r2SCAN+rVV10 run on YPSe3S (P-1), (010) surface, ending in half a plane of S over Y, from the bulk band edges finished: electron affinity (EA) = 4.63 eV
r2SCAN+rVV10 with HSE06 band edges run on Rb2Hg3S4 (Ibam), interstitial S, in the growth that favours it most finished: formation energy at the VBM for charge state +2 = -0.76 eV, formation energy at the VBM for charge state +1 = 0.22 eV, formation energy at the VBM for charge state 0 = 0.84 eV, formation energy at the VBM for charge state -2 = 5.84 eV
r2SCAN with HSE06 band edges run on AgCuIn2S4 (I-42m), Mn on Cu's site (remark: further charges may be stable) finished: unpaired-spin count for q = +1 = 5
r²SCAN run on (10-10) hexagonal Na6CoS4 surface (P63mc, no. 186), outermost layer Na, subsurface 2 Na finished: specific surface energy = 0.38 J m⁻²
DD-RSH-CAM run on Ba3SiO5 (I4/mcm), interstitial H finished: (1+/1−) transition level above the valence band = 4.70 eV, (1+/1−) transition level below the conduction band = 1.82 eV
r²SCAN run on ZrTaSi (I4/mcm, no. 140), random substitutional alloy finished: cell volume per atom = 17.5 Å^3/atom
r2SCAN with HSE06 band edges run on Mg3ZnO4 (Cm), Li on Zn's site (remark: further charges may be stable) finished: (0/1−) acceptor level above the valence band = 1.53 eV, (0/1−) acceptor level below the conduction band = 2.79 eV
r2SCAN with HSE06 band edges run on ilmenite-type CuVO3 (R-3, no. 148), O interstitial finished: (0/2−) transition level above the valence band = 0.62 eV, (0/2−) transition level below the conduction band = 0.84 eV
RPA+ on r2SCAN's orbitals run on TiO2, O migration by the vacancy mechanism, anatase, charge +2 (remark: not checked against measurements) finished: Em (second-shortest jump, 2.79 Å) = 1.28 eV
r2SCAN with HSE06 band edges run on zinc-blende gallium(III) arsenide, Zn interstitial, in the growth environment that most promotes this defect finished: formation energy at the VBM for charge state +2 = 1.08 eV, formation energy at the VBM for charge state +1 = 1.90 eV, formation energy at the VBM for charge state 0 = 2.99 eV
r²SCAN run on cubic GaMo4Se8 (F-43m, no. 216), neutral Mo vacancy, Mo-rich limit finished: formation energy = 2.09 eV
r2SCAN with HSE06 band edges run on cubic scandium(III) oxide, Li interstitial, in the growth environment that most promotes this defect (remark: further charges may be stable) finished: formation energy at the VBM for charge state +1 = -3.40 eV
r2SCAN with HSE06 band edges run on cubic Ca6SnO8 (Fm-3m, no. 225), O vacancy, Wyckoff position 24e at (0.22, 0, 0) (remark: further charges may be stable) finished: (2+/1+) double donor level above the valence band = 2.46 eV, (2+/1+) double donor level below the conduction band = 2.45 eV, (1+/0) donor level above the valence band = 2.92 eV, (1+/0) donor level below the conduction band = 1.98 eV
r²SCAN run on (1 1 0) orthorhombic Ca2TaN3 surface (Cmc21, no. 36), outermost layer N, subsurface CaTaN, from the bulk band edges finished: valence band maximum below the vacuum level = 4.07 eV
r2SCAN with HSE06 band edges run on trigonal GeSiO4 (P3121, no. 152), Cl incorporated on the O sublattice, Wyckoff 6c, x = 0.13, y = 0.72, z = 0.79, in the chemical potential limit that most favors the defect finished: defect formation energy with EF halfway between the VBM and CBM = 1.61 eV
r2SCAN+rVV10 with HSE06 band edges run on monoclinic Cs2Ac2ZrSe6 (C2/m, no. 12), Al incorporated on the Zr sublattice, in the growth environment that most promotes this defect finished: defect formation energy with EF halfway between the VBM and CBM = 1.72 eV
HSE06 run on (0 0 1) monoclinic Cs2GeSe3 surface (C2/m, no. 12), outermost layer half a plane of Se, subsurface CsGe, from the bulk band edges finished: electron affinity (EA) = 3.01 eV
r2SCAN with HSE06 band edges run on Ag2SiO3 (P212121), Ag vacancy, site 4a at 0.02 0.09 0.28 (remark: further charges may be stable) finished: unpaired-spin count for q = 0 = 1, unpaired-spin count for q = -1 = 0.00
r²SCAN run on (1 1 0) wurtzite-stannite Cu2HgGeS4 surface, outermost layer HgS, subsurface CuS finished: calculated surface band gap = 0.36 eV
r²SCAN run on (0 1 0) monoclinic La4Mg7Ge6 surface (C2/m, no. 12), outermost layer La4Mg7Ge6, subsurface La4Mg7Ge6 finished: specific surface energy = 1.06 J m⁻²
r²SCAN run on (1 0 0) orthorhombic Ba2Ge surface (Pnma, no. 62), outermost layer Ba, subsurface Ba, from the bulk band edges finished: electron affinity (EA) = 1.71 eV
r²SCAN run on carborundum, Ru interstitial migration, 4H, q=+2 (remark: this method missed its lab check) finished: hopping barrier within the (0 0 1) plane = 3.26 eV
r²SCAN run on zinc-blende SiGe, vacancy–vacancy defect pair (V_Ge–V_Ge), atomically ordered alloy (remark: v_Ge–v_Ge(0) can rearrange into a lower defect; v_Ge–v_Ge(-1) can rearrange into a lower defect) finished: (0/1−) acceptor level above the valence band = 0.22 eV
r2SCAN with HSE06 band edges run on Mg2SeS (R-3m), Co on Mg's site finished: unpaired-spin count for q = +1 = 0.00, unpaired-spin count for q = 0 = 3, unpaired-spin count for q = -1 = 2